Crystal; System; Theory; Remark; Adsorption energy (negative if bound) [eV]
Ti(OtBu)4 adsorbed on α-cristobalite SiO2(101) with 4.9 single silanols per nm²; coverage 0.61 per nm², intact; HSE06-D3//r2SCAN+rVV10; the same calculation in r2SCAN+rVV10 missed its lab check; -1.39